First-principles data

Crystal & Case & Functional & Remark & Result \\
\hline
Si(110) slab with H atoms on the remaining surface sites & band of the Ge-Si stretch of SiH2 bonded to Cl and Ge (mixed with the motion of the slab's own bonds; one mode per cell) at the reacting site after the step SiH2Cl2(g) → SiH2Cl* + Cl* (at two bonded surface atoms (bare Ge and bare Ge)), 1.3 nm² cell & PBEsol & not checked against measurements; the product may have lower forms; less sure, as it couples to atoms that were held & IR intensity per cell from the dynamic dipole normal to the surface 0.0 km/mol \\
β-Si$_3$N$_4$(0001) with 6.0 NH$_2$/nm² and 6.0 NH/nm² & band of the O-C stretch of CH3 bonded to O (one mode per cell) at the reacting site after the step N-H* + Hf(MeCp)2Me(OMe) → N-Hf(MeCp)2(OMe)* + CH4, 1.5 nm² cell & PBEsol & not checked against measurements; the product may have lower forms & IR intensity per cell from the dynamic dipole normal to the surface 3.5 km/mol \\
amorphous SiO2 with 4.1 OH per nm² & band of the umbrella of SiH3 bonded to O (one mode per cell) at the reacting site after the step O-H* + SiH3(NiPr2) → O-SiH3* + HNiPr2, 1.5 nm² cell & PBEsol & not checked against measurements; one small patch, and a learned potential made the glass; the product may have lower forms; rough, from few k-points & per-cell infrared absorption intensity summed over x and y in the surface plane 240 km/mol \\
($\bar{1}$11) facet of monoclinic HfO$_2$ hydroxylated to 2.3 terminal and 2.3 bridging OH sites per nm² & band of the bend of OH bonded to two Hf (mixed with the Hf-O stretch of OH bonded to two Hf; the 5th highest in wavenumber of 5 such; one mode per cell) at the reacting site after the step O-HfCl3* + H2O → O-HfCl2(OH)* + HCl (earlier: HfCl4 binds at O-H and loses Cl as HCl), 1.3 nm² cell & PBEsol & not checked against measurements; the product may have lower forms & IR intensity per cell from the dynamic dipole normal to the surface 27 km/mol \\
(0001)-oriented α-Al$_2$O$_3$ with a hydroxylated surface (15.3 bridging OH sites/nm²) & band of the rock of CH3 bonded to Si (mixed with the antisymmetric Si-C stretch of CH3 bonded to Si; the lower in wavenumber of 2 such; one mode per cell) at the reacting site after the step O-H* + SiMe2(NMe2)2 → O-SiMe2(NMe2)* + HNMe2, 1.4 nm² cell & rev-vdW-DF2 & not checked against measurements; the product may have lower forms & IR intensity per cell from the dynamic dipole normal to the surface 1.9 km/mol \\
Ge(100)-(2×1) with the dangling bond of each dimer atom saturated by H & band of the rock of CH3 bonded to N (mixed with the antisymmetric deformation of CH3 bonded to N; the highest in wavenumber of 3 such; 3 modes per cell) at the reacting site after the step Ge-H* + Hf(NMe2)4 → Ge-Hf(NMe2)3* + HNMe2, 1.3 nm² cell & PBEsol & not checked against measurements; the product may have lower forms; rough, from few k-points & per-cell infrared absorption intensity summed over x and y in the surface plane 150 km/mol \\